Compound & Space group & Case & Method & Remark & Result \\
\hline
Ni$_{2}$Rh$_{8}$RuFe & Cm & - & DFT (PBEsol) & - & DOS near E$_{F}$ (about ±0.4 eV) 1.399 states/eV per atom; spin polarization ratio near the Fermi energy 4.21 %; maximum local spin moment 2.899 Bohr magnetons; energy relative to the composition-weighted average of RuRh$_{4}$Ni and FeRh$_{4}$Ni in their Amm2 forms -3.260 meV/atom \\
Ga$_{7}$ZnCa$_{2}$ & P$\bar{4}$m2 & Vac$_\text{Ca}^{×}$ defect, 30-atom simulation cell & DFT (PBEsol) & - & DOS near E$_{F}$ (about ±0.4 eV) 0.283 states/eV per atom \\
Ga$_{5}$HfMg$_{2}$ & P$\bar{1}$ & Ga$_\text{i}^{×}$ defect, 32-atom simulation cell & HSE06 hybrid DFT & doubtful & DOS near E$_{F}$ (about ±0.4 eV) 0.287 states/eV per atom \\
SnGe7 & Imm2 & neutral Sn vacancy, 32-atom cell & DFT-LDA & - & DOS near E$_{F}$ (about ±0.4 eV) 0.179 states/eV per atom \\
Ta$_{2}$CN & P$\bar{6}$m2 & S$_\text{C}$ defect, 1 out of 8 & vdW-DF-cx & - & DOS near E$_{F}$ (about ±0.4 eV) 0.441 states/eV per atom \\
MoTa$_{5}$N$_{6}$ & P$\bar{6}$ & - & HISS & - & DOS near E$_{F}$ (about ±0.4 eV) 0.196 states/eV per atom \\
AlIrTa & P$\bar{6}$2m & Pt$_\text{Ir}$ defect (next to 6 Al, 2 Ir and 3 Ta), 1 out of 9 & HSE06 hybrid DFT & - & DOS near E$_{F}$ (about ±0.4 eV) 0.303 states/eV per atom \\
AlZn$_{8}$Pt$_{6}$ & R$\bar{3}$ & C$_\text{i}^{×}$ defect, 30-atom simulation cell & r2SCAN meta-GGA & - & DOS near E$_{F}$ (about ±0.4 eV) 0.343 states/eV per atom \\
Ba2MgAg3Zn4 & P-4m2 & neutral Ag vacancy (4-fold site), 30-atom cell & SOGGA & - & DOS near E$_{F}$ (about ±0.4 eV) 0.582 states/eV per atom \\
GaCuHf$_{4}$ & P4/mcc & B$_\text{i}^{×}$ defect, 24-atom simulation cell & DFT (PBEsol) & - & DOS near E$_{F}$ (about ±0.4 eV) 0.972 states/eV per atom \\
Ga$_{3}$Ir$_{2}$Ti$_{3}$ & P$\bar{6}$2m & Ti$_\text{Ga}^{×}$ defect, 24-atom simulation cell & r2SCAN meta-GGA & - & DOS near E$_{F}$ (about ±0.4 eV) 0.603 states/eV per atom \\
CuYP & I4$_{1}$md & Ca$_\text{Y}$ defect, 1 out of 10 & r²SCAN+SOC & - & DOS near E$_{F}$ (about ±0.4 eV) 0.372 states/eV per atom \\
AlCo$_{2}$Ta & Fm$\bar{3}$m & Pd$_\text{Al}$ defect, 1 out of 8 & DFT (PBEsol) & - & DOS near E$_{F}$ (about ±0.4 eV) 0.605 states/eV per atom; spin polarization ratio near the Fermi energy 12.23 %; total magnetization of the cell 12.44 Bohr magnetons; maximum local spin moment 0.869 Bohr magnetons \\
ScRhCoIn & F-43m & neutral Sc vacancy, 32-atom cell & r²SCAN+rVV10 & - & DOS near E$_{F}$ (about ±0.4 eV) 0.444 states/eV per atom \\
Pt$_{9}$Ti$_{2}$Ge & P4/mmm & O$_\text{i}^{×}$ defect, 24-atom simulation cell & DFT (PBEsol) & - & DOS near E$_{F}$ (about ±0.4 eV) 0.596 states/eV per atom \\
aluminium (Al) & I4/mmm & Pb$_\text{Al}$ defect, 1 out of 36 & HLE17 & - & DOS near E$_{F}$ (about ±0.4 eV) 0.394 states/eV per atom \\
ordered GeS$_{0.5}$Se$_{0.5}$ & P3m1 & - & r²SCAN+rVV10 & - & DOS near E$_{F}$ (about ±0.4 eV) 0.045 states/eV per atom \\
L12 Ru$_{3}$Nb & Pm$\bar{3}$m & - & HSE06 hybrid DFT & - & DOS near E$_{F}$ (about ±0.4 eV) 0.862 states/eV per atom \\
Ca4AuGa3 & Pmm2 & - & GAM & - & DOS near E$_{F}$ (about ±0.4 eV) 0.674 states/eV per atom \\
Ta$_{2}$BP & P6$_{3}$/mmc & P$_\text{i}^{×}$ defect, 32-atom simulation cell & HSE03 & - & DOS near E$_{F}$ (about ±0.4 eV) 0.255 states/eV per atom \\
BaPd2Ag4 & I4/mmm & neutral Ag vacancy, 28-atom cell & DFT (PBEsol) & - & DOS near E$_{F}$ (about ±0.4 eV) 0.350 states/eV per atom \\
In$_{3}$AgPtIrY$_{3}$ & P3 & Ag$_\text{In}^{×}$ defect, 27-atom simulation cell & r²SCAN+SOC & - & DOS near E$_{F}$ (about ±0.4 eV) 0.533 states/eV per atom \\
Ni$_{4}$Fe$_{5}$Mn & Pmmm & - & r2SCAN meta-GGA & - & DOS near E$_{F}$ (about ±0.4 eV) 0.665 states/eV per atom; spin polarization ratio near the Fermi energy -55.13 %; maximum local spin moment 3.474 Bohr magnetons \\
FeMnB$_{8}$ & P2/m & - & v2-sregTM & - & DOS near E$_{F}$ (about ±0.4 eV) 0.222 states/eV per atom; spin polarization ratio near the Fermi energy -9.07 %; maximum local spin moment 0.570 Bohr magnetons \\